Calculated properties

crystal; space group; functional; remark; enthalpy of formation [eV atom⁻¹]
Zr2MoC2N; P-3m1; AM05; doubtful: it includes the strain energy of another functional's geometry; -0.94
Ca6Sn2O; Fm-3m; PBEsol; -; -1.16
IrPt5Ni3; P31m; LDA; doubtful: it includes the strain energy of another functional's geometry; 0.05
CoAl2; Fm-3m; RPA@r²SCAN; -; -0.21
MgLaCu2P2; P-3m1; HSE06; -; -0.82
SrPtGe2; R-3m; HSE06; doubtful: it includes the strain energy of another functional's geometry; -0.76
Ag2Cu3Zn; P4/mmm; LAK; doubtful: it includes the strain energy of another functional's geometry; 0.10
Ga4Al2N3As3; P-4m2; WC; doubtful: it includes the strain energy of another functional's geometry; -0.27
Ti5Sn; Cmmm; r2SCAN; -; -0.21
LaPdAs; I4_1md; r2SCAN; -; -1.36
ZrAs; R3m; PBEsol; -; -1.19
ordered Ga0.25Al0.75As0.25Sb0.75; P3m1; HSE06; -; -0.30
Sr2MgS3; P-3m1; rev-vdW-DF2; -; -2.04
BaTaNO2; P4mm; HSE06; -; -2.47
ordered Hf0.5Zr0.5Zn; P4mm; LDA; -; -0.19
ordered Mg0.25Zn0.75S0.5Se0.5; R-3m; MACE-MPA-0 (machine-learned potential); -; -0.68
TiTa2CN2; P-3m1; r²SCAN+SOC; -; -1.24
MgSc3Cu2; P4/mmm; PBEsol; -; -0.19
Sc3Ga; I4/mmm; AM05; -; -0.29
Pd2AuSn2; P-3m1; HSE06; -; -0.49
Pt2Zn2Si; P-3m1; HSE06; doubtful: it includes the strain energy of another functional's geometry; -0.60
ordered Sn0.25Ge0.75O2; Immm; GAM; doubtful: it includes the strain energy of another functional's geometry; -1.41
ordered Mg1.75Zn0.25Ge; P-43m; PBEsol+D3(BJ); -; -0.24
Sr3Sc2O5S; P4/mmm; r2SCAN; -; -3.27